Calculated properties

amorphous InGaZnO4 of low density (4.75 g/cm³), Zn atom (bonded to 4 O at 1.98 to 2.10 Å), defect-free, quenched sample 7
functional: LAK on r2SCAN geometries
remark: such values missed their lab check; a learned potential made the glass
nuclear quadrupole coupling constant C_Q of ⁶⁷Zn: 13.7 MHz